Computed values

monoclinic copper germanium sulphide, (010) surface plane, 11.3 Å slab by MACE-MPA-0+D3(BJ) (machine-learned potential) → γ_surf 0.75 J/m^2
TiW (space group Cmmm), (010) surface, 9.1 Å film by PBE → γ_surf 2.43 J/m^2
ZrAs2 (space group Pnma), (001) surface, 18.2 Å film by PET-OMat-S (machine-learned potential) → γ_surf 1.17 J/m^2
WMoSi4 (space group C2/m, monoclinic), (100) surface plane, 3.9 Å slab by PBEsol → γ_surf 2.63 J/m^2
TiTaSiGe (space group Pmn2_1, orthorhombic), (100) surface plane, 7.0 Å slab by revPBE (remark: doubtful: it includes the strain energy of another functional's geometry) → γ_surf 1.50 J/m^2
NbWCN (space group P3m1), (11-20) surface, 7.3 Å film by r2SCAN → γ_surf 3.48 J/m^2
Pt2GeSi (space group P21/m), (010) surface, 3.7 Å film by PBEsol (remark: doubtful: it includes the strain energy of another functional's geometry) → γ_surf 1.31 J/m^2
AuSbTe2 (space group R3m), (11-20) surface, 6.2 Å film by MACE-MPA-0 (machine-learned potential) → γ_surf 0.32 J/m^2